Computed values

PdV₂Te₆ in C2/m, #12, two-dimensional structure, 1L by r²SCAN+rVV10 → magnetic moment per atom 0.32 μ_B/atom
YCo2Zn in R3m, (11-20) surface, 4.0 Å film by HSE → magnetic moment per atom 0.75 μ_B/atom
Fe₂PtPd (110) in P4/mmm, #123, slab thickness = 9.5 Å by HSE (remark: doubtful: the run may have ended in a false, metastable or unconverged electronic or spin state) → magnetic moment per atom 1.85 μ_B/atom
AmOCl in P4/nmm, (101) surface, 13.6 Å film by PBEsol+U → magnetic moment per atom 2.00 μ_B/atom
Ir2Co3 in I4/mmm by r²SCAN → magnetic moment per atom 1.22 μ_B/atom
UCu₂P₂ (112̄0) in P3̄m1, #164, slab thickness = 7.7 Å by r²SCAN → magnetic moment per atom 0.25 μ_B/atom
Cu2NiO3 in Pmmn by DFT-LDA (remark: not the ground state) → magnetic moment per atom 0.27 μ_B/atom
RuCo₄Rh₄ in Cm, #8 by GGA-PBEsol → magnetic moment per atom 0.56 μ_B/atom
Mn₆GeSi in Pm3̄, #200 by HSE (remark: doubtful: the result may owe much to the strain of another method's geometry) → magnetic moment per atom 2.66 μ_B/atom
Ba₆Ni₂S₃O₅ in C2, #5 by r²SCAN → magnetic moment per atom 0.25 μ_B/atom
Ta₂MnAu₉ in P4/mmm, #123 by r²SCAN (remark: doubtful) → magnetic moment per atom 0.66 μ_B/atom
MnSbS2Cl in Pnma by HSE (remark: not the ground state) → magnetic moment per atom 1.00 μ_B/atom